[r2SCAN+U] K3MnRe2O9 (space group P-3m1): N_3d(EF) of Mn in states/(eV·Mn atom) = 0.055, N_5d(EF) of Re in states/(eV·Re atom) = 0.67, N_2p(EF) of O in states/(eV·O atom) = 0.11
[r2SCAN+rVV10] Cr2TiTe4 (space group C2/m): N_3d(EF) of Cr in states/(eV·Cr atom) = 0.13, N_3d(EF) of Ti in states/(eV·Ti atom) = 0.50, N_5s(EF) of Te in states/(eV·Te atom) = 0.008, N_5p(EF) of Te in states/(eV·Te atom) = 0.093
[DFT (r2SCAN)] Gd3Co3Ga (space group Cmcm): N_5d(EF) of Gd in states/(eV·Gd atom) = 0.69, N_4f(EF) of Gd in states/(eV·Gd atom) = 0.035, N_3d(EF) of Co in states/(eV·Co atom) = 0.48, N_4s(EF) of Ga in states/(eV·Ga atom) = 0.026, N_4p(EF) of Ga in states/(eV·Ga atom) = 0.48
[DFT (r2SCAN)] MgZr4Co2In4 (space group P2/m): N_4d(EF) of Zr in states/(eV·Zr atom) = 0.74, N_3d(EF) of Co in states/(eV·Co atom) = 0.39, N_5s(EF) of In in states/(eV·In atom) = 0.026, N_5p(EF) of In in states/(eV·In atom) = 0.28
[DFT (r2SCAN)] ZrPt5Al (space group P4/mmm): N_4d(EF) of Zr in states/(eV·Zr atom) = 0.19, N_5d(EF) of Pt in states/(eV·Pt atom) = 0.23, N_3p(EF) of Al in states/(eV·Al atom) = 0.12
[r2SCAN+rVV10] Ag3Bi2SnTe6 (space group C2/m): N_5p(EF) of Te in states/(eV·Te atom) = 0.23
[DFT (r2SCAN)] ordered LaMg0.5Zn1.5Pt (space group Cm): N_5d(EF) of La in states/(eV·La atom) = 0.75, N_4f(EF) of La in states/(eV·La atom) = 0.10, N_5d(EF) of Pt in states/(eV·Pt atom) = 0.13, N_3d(EF) of Zn in states/(eV·Zn atom) = 0.007
[DFT (r2SCAN)] MoPd6Pt2 (space group C2/m): N_4d(EF) of Mo in states/(eV·Mo atom) = 1.00, N_4d(EF) of Pd in states/(eV·Pd atom) = 0.63, N_5d(EF) of Pt in states/(eV·Pt atom) = 0.68
[DFT (r2SCAN)] Sc2ZrCuO (space group P4/mmm): N_3d(EF) of Sc in states/(eV·Sc atom) = 0.56, N_4d(EF) of Zr in states/(eV·Zr atom) = 0.72, N_3d(EF) of Cu in states/(eV·Cu atom) = 0.17, N_2p(EF) of O in states/(eV·O atom) = 0.022
[r2SCAN+rVV10] CsTl6Bi2 (space group P4/mmm): N_6s(EF) of Tl in states/(eV·Tl atom) = 0.097, N_6p(EF) of Tl in states/(eV·Tl atom) = 0.47, N_6s(EF) of Bi in states/(eV·Bi atom) = 0.049, N_6p(EF) of Bi in states/(eV·Bi atom) = 0.55
[DFT (r2SCAN)] Ho11In6Ge4 (space group I4/mmm): N_5d(EF) of Ho in states/(eV·Ho atom) = 0.44, N_5s(EF) of In in states/(eV·In atom) = 0.019, N_5p(EF) of In in states/(eV·In atom) = 0.39, N_4s(EF) of Ge in states/(eV·Ge atom) = 0.004, N_4p(EF) of Ge in states/(eV·Ge atom) = 0.13
[DFT (r2SCAN)] LaPd4CuGa2 (space group R-3m): N_5d(EF) of La in states/(eV·La atom) = 0.69, N_4f(EF) of La in states/(eV·La atom) = 0.092, N_4d(EF) of Pd in states/(eV·Pd atom) = 0.17, N_3d(EF) of Cu in states/(eV·Cu atom) = 0.12, N_4s(EF) of Ga in states/(eV·Ga atom) = 0.065, N_4p(EF) of Ga in states/(eV·Ga atom) = 0.43